Calculated properties

isolated system of one neutral krypton atom and one neutral technetium atom, lowest-energy state found, with respect to the isolated atoms
functional: scalar-relativistic MP2
remark: not checked against measurements
interaction potential at an internuclear distance of 3 Å: 0.251 eV

amorphous SiO<sub>2</sub> with 4.1 OH/nm², reaction O-[C3H9Si]* + WCl5 → O-WCl4* + [C3H9Si]Cl at a full inhibitor layer of (dimethylamino)trimethylsilane (bound by SiMe3(NMe2) + H* → SiC3H9* + C2H7N; 2.8 per nm²), less one molecule per cell,, lateral cell area 1.45 nm², under 10 Pa of gas
functional: transition-state theory on rev-vdW-DF2//r2SCAN+rVV10
remark: not checked against measurements; an unconfirmed saddle; one patch of a glass that a learned potential made; the slab has a lower form; with estimated vibrations
log10 of the surface reaction rate constant relative to the adsorbed state, k in s⁻¹, T = 400 °C: -0.2

reaction Ta(CH<sub>3</sub>)<sub>3</sub>Cl<sub>2</sub>* + Si* → Ta(CH<sub>3</sub>)<sub>3</sub>Cl* + SiCl* on Si-terminated TaSi<sub>2</sub>(10-12)
functional: harmonic transition-state theory on r2SCAN+rVV10//rev-vdW-DF2
remark: the same calculation in rev-vdW-DF2 missed its lab check on barriers; a lower path, on which other bonds change too, may exist
log10 of the forward rate coefficient in s⁻¹ per surface site at 200 °C, for unit coverages of the reactants: -3.4
log10 of the forward rate coefficient in s⁻¹ per surface site at 300 °C, for unit coverages of the reactants: -0.6
log10 of the forward rate coefficient in s⁻¹ per surface site at 400 °C, for unit coverages of the reactants: 1.5
base-10 logarithm of the per-site reverse rate constant in s⁻¹ at 300 °C and unit coverages: -4.4

CHCHCHCC adsorbed on Ni-terminated δ-Ni<sub>2</sub>Si(100) (axes b < a < c)
functional: RPBE//rev-vdW-DF2
remark: the same calculation in rev-vdW-DF2 missed its lab check
ΔE<sub>f</sub> [CH<sub>4</sub>(g)/H<sub>2</sub>(g) reference]: 8.32 eV

NiSi (Pnma), zinc dopant on a nickel site
functional: LAK + defect scattering theory
remark: not checked against measurements
orientationally averaged specific residual resistivity (dilute limit): 6.77 μΩ cm per at.%

the gas-phase protolysis Mo(CH2CHCH2)Cp(CO)2 + N2H4 → Mo(NH2NH)Cp(CO)2 + CH3CHCH2
functional: ωB97X-D3(BJ)
entropy of activation at 298 K with respect to the free reactants (singlet channel, 1 bar standard state): -163.5 J/(mol K)
zero-point energy of the singlet transition state relative to the separated reactants: -9.9 kJ mol⁻¹

a-Al<sub>2</sub>O<sub>3</sub> (F coverage: 7.2 nm⁻²), inhibitor layer of aniline (bound by aniline → aniline*), simulation cell cross-section 1.11 nm²
functional: HSE06-D3(BJ)//r2SCAN+rVV10
remark: r2SCAN+rVV10 missed its lab check on layers' densities and losses; one more molecule would fit; one patch of a glass that a learned potential made; the slab has a lower form
saturation density of molecules, until sites are exhausted or further molecules bind over 0.5 eV more weakly than the first: 0.9 molecules per nm²

wet-etch step in which HF in water breaks the Sn-O bond of the SnO<sub>2</sub> cluster model Sn(OH)<sub>3</sub>-OSn(OH)<sub>3</sub>, pathway with the entering group first bound to the metal, at 1 M etchant with 3 more explicit waters
functional: ωB97M-V/SMD//B3LYP-D4
remark: this method missed its lab check; includes the metal's uptake of water; the metal may hold too few waters; forms with a further bridge, which can be much lower, were left out
electronic energy change on forming the reactant complex from the isolated reactants: -144.7 kJ mol⁻¹
ΔE<sub>elec</sub> of TS1 (Sn–F formation, 2 H transfers) vs. separated reactants: -125.2 kJ mol⁻¹
relative electronic energy of the intermediate with the bond uncleaved and a new ligand other than water at the metal center (separated reactants = 0): -190.7 kJ mol⁻¹
electronic energy of the tin–oxygen bond cleavage transition state (TS2) referenced to the infinitely separated reactants: -144.0 kJ mol⁻¹
electronic energy of the post-reactive complex measured from the reactants at infinite separation: -159.8 kJ mol⁻¹

β-Si3N4(0001) with 6.0 NH2 and 6.0 NH per nm², band of the antisymmetric N-H stretch of weakly hydrogen-bonded NH2 bonded to Si (one mode per cell) at the reacting site after the step N-H* + SiH3(NiPr2) → N-SiH3* + HNiPr2, 1.5 nm² cell
functional: rev-vdW-DF2
remark: the product may have lower forms
mean bond length ⟨r⟩ of the stretching bonds: 1.021 angstrom

an isolated pair of neutral Be and Ag atoms, lowest electronic state found, relative to the separate atoms
functional: scalar-relativistic Hartree-Fock
remark: not checked against measurements
interaction potential at an internuclear distance of 0.4 Å: 759.1 eV
interaction potential at an internuclear distance of 0.45 Å: 550.3 eV
interaction potential at an internuclear distance of 0.5 Å: 410.4 eV
interaction potential at an internuclear distance of 0.6 Å: 242.9 eV
interaction potential at an internuclear distance of 0.7 Å: 149.2 eV
interaction potential at an internuclear distance of 0.8 Å: 91.23 eV

CH<sub>3</sub>OH* dissociation to CH<sub>3</sub>O* + H* on F/Mo(110) with 7.1 F atoms/nm², cell cross-section 1.12 nm^2
functional: rev-vdW-DF2
remark: this method missed its lab check on clean surfaces' barriers; the barrier may be too high, as the path starts above the reactants' lowest state; the layer rearranges into a higher form than its reference, and a lower one may exist
forward barrier E<sub>a</sub>,fwd, referenced to the adsorbed reactant: 0.58 eV
reverse activation energy relative to the separately adsorbed products: 1.68 eV
ΔΔE_TS (covered − clean, each vs. gas phase): 0.25 eV

gaseous Hf(SiMe3)Cl3, name: trichloro(trimethylsilyl)hafnium
functional: ωB97X-D3(BJ)
Hf–Si separation: 2.676 angstrom
Hf–Cl interatomic distance (central atom to ligand): 2.325 angstrom
Cl–Hf–Cl angle: 116 deg
minimum Cl-Hf-Si angle: 101 deg
θ<sub>max</sub>(Cl–Hf–Si): 102 deg

*CH<sub>3</sub>CH<sub>2</sub>OH → *CH<sub>3</sub>CHOH + *H over Ru(0001)
functional: rev-vdW-DF2
remark: not checked against measurements
ΔE<sub>rxn</sub> (species adsorbed separately): -0.22 eV

gas-phase reaction SeH(SMe) → SeH + SMe
functional: a collision-limit estimate on CCSD(T)//PBE0-D3(BJ)
remark: not checked against measurements
upper limit of log10 k∞ (k∞ in s⁻¹) at 200 °C: -8.1
upper limit of log10 k∞ (k∞ in s⁻¹) at 300 °C: -3.7
upper limit of log10 k∞ (k∞ in s⁻¹) at 400 °C: -0.7

the intermediate in the aqueous cleavage of the Ga-P bond of Ga(OH)2(H2O)-PH2 (a cluster model of GaP) by water (helped by NH3), 3 further explicit waters, etchant at 1 mol/L, hydrolysis; at this point: with the bond whole and no new group other than water on the metal
functional: B3LYP-D4/C-PCM
Ga–P_LG distance (LG: leaving group): 2.754 angstrom

gaseous CrO2F⁺, singlet, cation of: fluorodioxochromium
functional: ωB97X-D3(BJ)
Cr partial atomic charge (Hirshfeld): 1.24 e
partial charge per O atom (Hirshfeld): -0.07 e
F partial atomic charge (Hirshfeld): -0.11 e

Au (Fm-3m), freestanding 3.1 nm thick membrane with (100) surface orientation, made, 15-layer slab at 300 K, current in the [011] direction
functional: r2SCAN
remark: not checked against measurements
width-normalized ballistic conductance: 35.2 G₀/nm
specific ballistic conductance G<sub>b</sub>/A: 0.882 ×10¹⁵ S/m²
ballistic conductance per unit area relative to bulk: 0.977
σ/σ<sub>bulk</sub> in the constant relaxation time approximation with τ = τ<sub>bulk</sub>: 0.926

AlN(0001), with three F for every four top Al atoms, reaction Al* + F* + Sn(acac)2(g) → Al(acac)* + SnF(acac)(g) at a top Al atom (originally bonded to 3 N and 3 F), 1.33 nm^2 surface supercell
functional: rev-vdW-DF2//r2SCAN+rVV10
remark: not checked against measurements; the polar slab has an unscreened field
ΔE<sub>uptake</sub> of the ligand: -2.14 eV

[Hg(H<sub>2</sub>O)<sub>6</sub>]2+ (solvent: water), octahedrally coordinated, singlet spin state
functional: B3LYP-D4/C-PCM with no outer waters
bond length r(O-H) at the H bearing the most positive charge: 0.972 angstrom
ZPE correction: 376.8 kJ mol⁻¹
harmonic frequency of the symmetric mercury–ligand stretching mode: 297 cm⁻¹
coordination number of the Hg center: 6

adsorbate-free Cu(111), C atom (bonded to 2 H, N and C; one of 2 alike) of intact adsorbed ethylenediamine, at a coverage of 1.14/nm²
functional: PBEsol ΔSCF on r2SCAN+rVV10 geometries
remark: not checked against measurements; the hole is probably overscreened in this small cell
core-level C 1s binding-energy shift (relative to C bonded to 2 H, N and C in gaseous ethylenediamine, after adding the adsorbate-free surface's work function): 0.18 eV

a free-standing (001) film of 6 cation layers cut from polar orthorhombic (Pca21) HfO2, polar axis c, 1×2 cell, with 2 × (OH⁻ added on the positive face and H⁺ added on the negative face), doped with 2 Sc for Hf and 1 O vacancy per 52 Å² cell, dopants in the outermost cation layer at the polarization's negative face
functional: LDA on r2SCAN+rVV10 geometries
remark: not checked against measurements
solution energy (taking up bixbyite Sc2O3 and giving off monoclinic HfO2): -0.375 eV per Sc

free-standing (-101) slab of monoclinic (P21/c) ZrO<sub>2</sub> with 7 cation layers, adsorbate-free
functional: r2SCAN+rVV10
remark: not checked against measurements; the k-mesh can miss a band edge
depth of the bulk conduction band minimum below the mean vacuum level of the two faces: 2.54 eV

amorphous Hf<sub>0.5</sub>Zr<sub>0.5</sub>O<sub>2</sub> film on amorphous SiO<sub>2</sub>, Si atom (bonded to 4 O at 1.63 to 1.65 Å; 0.2 Å into the amorphous Hf0.5Zr0.5O2 from the interface) in a stack
functional: r2SCAN ΔSCF on HSE06 geometries
remark: atoms' shifts narrowly missed their lab check; one small model of the interface; the frozen core made Si's shifts 12% too large in test molecules; includes this model's interface dipole
Si 2p core-electron binding energy shift (ΔCEBE), with the a-SiO<sub>2</sub> interior average set to zero: -0.29 eV

Fe atom inserted into amorphous SiO<sub>2</sub>, q = 0, ensemble mean over amorphous models, lowest-energy site in each
functional: r2SCAN
remark: not checked against measurements; a learned potential made the glass
heat of solution relative to bulk Fe: 3.18 eV
insertion energy relative to an isolated Fe atom: -1.44 eV

isolated system of one neutral indium atom and one neutral lutetium atom, lowest electronic state found, head-on collision, vs. center-of-mass energy
functional: scalar-relativistic MP2
remark: not checked against measurements
classical turning point at 1 eV: 2.205 angstrom
classical turning point at 3 eV: 2.058 angstrom
classical turning point at 10 eV: 1.803 angstrom
classical turning point at 30 eV: 1.524 angstrom
classical turning point at 100 eV: 1.221 angstrom

InGaZnO<sub>4</sub> (P2/m), oxygen–zinc divacancy, ordered cations, at the O site with nearest neighbours 2 Ga + 2 Zn (d<sub>avg</sub> = 1.99 Å), spin moment 1 μB in the +1 charge state and 0 μB in the 0 charge state
functional: r2SCAN
remark: one charge is never the lowest (negative U); from an extrapolated curve; such values missed their lab check
Franck–Condon relaxation energy in charge state +1 after a vertical transition from charge state 0: 0.38 eV
mean number of phonons emitted (Huang–Rhys factor) on relaxing in charge state +1 from the charge 0 geometry: 7.3

gas-phase dissociation HfH(NMe2)3 → Hf(NMe2)3 + H
functional: ωB97M-V//ωB97X-D3(BJ)
remark: not checked against measurements
0 K bond dissociation energy: 3.64 eV

Mo_S in free-standing monolayer 2H-MoS<sub>2</sub> under 2% biaxial tensile strain
functional: r2SCAN+rVV10
remark: such values missed their lab check
(+1/0) charge transition level above the VBM: 0.12 eV
(+1/0) charge transition level below the CBM: 1.17 eV
vacuum-aligned ε(+1/0): -5.89 eV
(0/-1) charge transition level above the VBM: 1.11 eV
(0/-1) charge transition level below the CBM: 0.19 eV
vacuum-aligned ε(0/-1): -4.91 eV

an O vacancy in amorphous In-Ga-Zn oxide (In:Ga:Zn = 4:2:3), 168-atom sample no. 1
functional: HSE06 (relaxed in HSE06)
remark: a learned potential made the glass; not checked against measurements; the RPA puts such levels lower in energy; corrected for the glass's own relaxation
E<sub>CBM</sub> − ε(+2/0), each charge state in its own ground-state site: -0.37 eV

gas-phase dissociation InMe3(NH3) → InMe2(NH3) + CH3
functional: B2GP-PLYP-D3(BJ)//ωB97X-D3(BJ)
remark: not checked against measurements
0 K bond dissociation energy: 2.78 eV

an adlayer of Al(CH3) on Al/Rh-terminated RhAl(110), 1.01 nm² cell
functional: rev-vdW-DF2
work function of the adsorbate-covered surface at 1.0 per nm²: 4.75 eV
Bader net charge per adsorbed species (mean) at 1.0/nm²: 1.07 e
work function of the adsorbate-covered surface at 2.0 per nm²: 4.54 eV
Bader net charge per adsorbed species (mean) at 2.0/nm²: 1.07 e
work function of the adsorbate-covered surface at 4.0 per nm²: 4.25 eV
Bader net charge per adsorbed species (mean) at 4.0/nm²: 1.07 e

gaseous Hf(MeCp)Cl3
functional: PBE0-D3(BJ)
μ: 4.35 D
HOMO energy level: -7.67 eV
computed E<sub>gap</sub> (HOMO-LUMO): 6.08 eV
E<sub>ZPVE</sub>: 304.6 kJ mol⁻¹
entropy at 298 K and standard pressure: 469 J/(mol K)
harmonic IR peak position of the most intense band: 363 cm⁻¹